Computed values

| Formula | Functional | Remark | Result |
|---|---|---|---|
| Sb on S's site in free-standing monolayer 1T-ZrS2 | r2SCAN+rVV10 | a lower bound, as the guest's own compounds aren't counted; not checked against measurements | formation energy of the neutral defect (Zr-rich, Sb from solid Sb) 0.78 eV; formation energy of the neutral defect (S-rich, Sb from solid Sb) 3.38 eV |
| free-standing 1T-PtSe2 monolayer with Al at the Se site | hybrid DFT (HSE06) | depends on the cell's size; a hybrid suits the metal reservoir poorly; a lower bound, as the guest's own compounds aren't counted; not checked against measurements | formation energy of the neutral defect under Pt-rich conditions, with μ_Al referenced to fcc Al 0.23 eV; formation energy of the neutral defect under Se-rich conditions, with μ_Al referenced to fcc Al 1.01 eV |
| Te-site OH substitutional in a freestanding trigonal-prismatic (2H) WTe2 monolayer | r2SCAN+rVV10 | the same atoms are lower as another defect; not checked against measurements | formation energy when neutral (from O2 gas, H2 gas and solid Te) -1.43 eV |
| Zr_Mo+O_S complex, two substituents on neighbouring sites, in isolated free-standing monolayer 2H-MoS2 | r2SCAN+rVV10 | a lower bound, as the guest's own compounds aren't counted; not checked against measurements | ΔEf(D⁰) for Mo-rich growth, with hcp Zr and O2 gas as the Zr and O reservoirs -3.73 eV; ΔEf(D⁰) for S-rich growth, with hcp Zr and O2 gas as the Zr and O reservoirs -5.12 eV |
| W-for-Se substitution in a freestanding 2H-phase MoSe2 monolayer | rev-vdW-DF2 | not checked against measurements | E_f^0 (bcc W and solid Se references) 5.86 eV |
| P on Cl's site in free-standing monolayer BiOCl | r2SCAN+rVV10 | the same atoms are lower as another defect; not checked against measurements | formation energy when neutral (from black P and Cl2 gas) 4.98 eV |
| single Ni adatom on a free-standing WS2 (2H) monolayer at 2% biaxial compression | hybrid DFT (HSE06) | a hybrid suits the metal reservoir poorly; not checked against measurements | neutral-state formation energy with face-centred cubic nickel as the reference phase 1.79 eV |
| interstitial Cl inside the layer in free-standing monolayer ZrNCl (β) | rev-vdW-DF2 | the same atoms are lower as another defect; not checked against measurements | formation enthalpy of the neutral defect with respect to Cl2(g) 4.22 eV |